DFT results

1. amorphous InGaZnO4 of low density (4.75 g/cm³), Zn atom (bonded to 4 O; 3.27 Å from the defect) at an O vacancy holding one H (charge +1; as H on metal; the missing O was bonded to 2 In and 1 Ga; nearest metals Ga at 1.9 Å, In at 2.4 Å, In at 2.9 Å, Zn at 3.3 Å and Zn at 4.0 Å): HSE06 on r²SCAN geometries (remark: such values missed their lab check; a learned potential made the glass) quadrupole coupling C_Q of ⁶⁷Zn 42.9 MHz
2. HCHO_ads on rhodium (211): detailed balance with unit sticking on r²SCAN+rVV10//rev-vdW-DF2 (remark: the same calculation in rev-vdW-DF2 missed its lab check on binding energies; the slab's lower magnetic state isn't used) log10 of the desorption rate constant in s⁻¹ (200 °C) -0.5, log10 of the desorption rate constant in s⁻¹ (300 °C) 2.4, log10 of the desorption rate constant in s⁻¹ (400 °C) 4.4
3. non-crystalline In-Zn oxide of metal composition In:Zn = 1:5, O atom (bonded to 4 Zn; 3.63 Å from the defect) at interstitial H (charge -1; as H on metal; nearest metals Zn at 1.6 Å, Zn at 1.7 Å, Zn at 2.4 Å, Zn at 2.6 Å and Zn at 3.1 Å): r2SCAN meta-GGA (remark: such values missed their lab check; a learned potential made the glass; usually not the lowest form at this charge) quadrupole coupling C_Q of ¹⁷O 1.45 MHz, field-gradient asymmetry η 0.86
4. c-BAs, Na replacing B (NaB), in the growth that favours it most, with chemical potentials relative to the elements of -1.34 eV for Na and -0.24 eV for B: r²SCAN with HSE06 band edges (remark: not converged with the cell's size; not checked against measurements) formation energy with Fermi level at valence band top (charge 0) 5.77 eV, formation energy with Fermi level in mid gap 5.77 eV
5. NHN* → N₂* + H* on Mo(110): r²SCAN+rVV10//rev-vdW-DF2 (remark: not checked against measurements) reaction energy (each species adsorbed separately) -0.46 eV
6. non-crystalline In-Ga oxide of metal composition In:Ga = 1:1, In atom (bonded to 6 O; 3.99 Å from the defect) at an O vacancy holding two H (charge +2; as one H on metal and a hydroxyl; the missing O was bonded to 2 In and 1 Ga; nearest metals Ga at 1.9 Å, In at 2.3 Å, In at 2.3 Å, Ga at 3.6 Å and In at 3.7 Å): HSE06 on r²SCAN geometries (remark: such values missed their lab check, which had only other elements; a learned potential made the glass; the sign means little, as η is near 1) quadrupole coupling C_Q of ¹¹⁵In 182 MHz
7. Ir(111) surface carrying 1.3 adsorbed hydrogen atoms per nm², with no termination before adsorption, 0.76 nm² cell: r²SCAN+rVV10 number of broken back bonds in the cell 0.0
8. amorphous 4:2:3 indium-gallium-zinc oxide, 11 O atoms (those within 4 Å of the defect) at an O vacancy (charge +2; the missing O was bonded to 4 In; nearest metals In at 2.3 Å, In at 2.3 Å, In at 2.6 Å, In at 2.6 Å and In at 3.3 Å): r2SCAN meta-GGA (remark: not checked against measurements; a learned potential made the glass; without the cell's charged background, about 0.2 eV higher per unit of positive charge) mean initial-state O 1s binding-energy shift (relative to the same atoms without the defect) 0.33 eV